Within HSEsol+SOC, Pd3In (Pmm2) (on the lattice of Pd3Ag) is found to have a calculated energy gap of 0.00 eV. Ca1 Cd2 Te4 Zn1 (R3m, no. 160) was studied in PBEsol, where its calculated energy gap equals 0.82 eV.